With r²SCAN, we obtain for La2PtSn2 [C2/m] a volume of 28 Å³/atom.

Calculations on an In2Au2Ca(100) slab [I4/mmm] (4.3 Å thin film) with r²SCAN yield a calculated band gap of 0.0 eV.